First-principles data

Ir(111), with a quarter layer of O in fcc hollows (2×2), surface Ir atom (bonded to 9 Ir, and to 2 C of the adsorbate; 1.0 Å below the adsorbate-free surface's top heavy atom) beside intact adsorbed pyrrole, coverage 0.98 per nm² by r2SCAN on r2SCAN+rVV10 geometries (remark: a bond of the surface opens) => ground-state q_Bader(Ir) 0.05 e, net Bader charge of the core-ionized iridium atom, core-hole charge included -0.10 e